Calculated properties

| Formula | Symmetry | Theory | Density of states at the Fermi energy [per eV per atom] |
|---|---|---|---|
| TiNb6Rh | Cmmm | r2SCAN meta-GGA | 1.03 |